DFT results

Compound  Symmetry  Case  Functional  Result
barium ruthenium tantalum oxide (Ba2RuTaO6)  Fm-3m  -  RPBE  net magnetic moment μ 0.10 Bohr magnetons per atom
indium gallium sulfide (InGaS2)  P-6m2  +3% uniaxial strain along [0001]  GW (G0W0 from PBE)  calculated band gap Eg 2.18 eV
barium strontium tungsten oxide (BaSrW2O6)  P4/mmm  -  DFT-LDA  DOS(EF) 0.314 states/eV per atom
S1 Se1 Sn1 Zn1  P4/mmm  -  PET-OMat-S (machine-learned potential)  bulk modulus K 54 GPa
CaO2  I4/mmm  -  SevenNet-0 (machine-learned potential)  mean atomic volume 12.5 Å^3/atom
As1 Ga3 P1 Sb1  Cm  -  HSEsol  calculated lowest direct bandgap 0.862 eV
lead hafnium titanium oxide (Pb2HfTiO6)  P4/mmm  -  GW (G0W0 from PBE)  calculated band gap Eg 2.57 eV
Sn5Ge3O8  Imm2  +0.75% biaxial strain in the (001) plane  r2SCAN+rVV10  me* 0.26 m_e